Calculated properties

At the rMS-RPBEl level, Mg6IrRh2Cu3 (C2/m) shows a mean density of states in a window of roughly ±0.4 eV centred on EF of 0.335 states/eV per atom.